Calculated properties

Formula, Space group, Functional, Remark, Surface formation energy [J m-2]
Sr12Ga14O33 (100) surface, I-4, DFT-r2SCAN, perhaps lowered by a distortion, 1.16
CuPdTe4 (011) surface, P2/m, r²SCAN+rVV10, perhaps lowered by a distortion, 0.49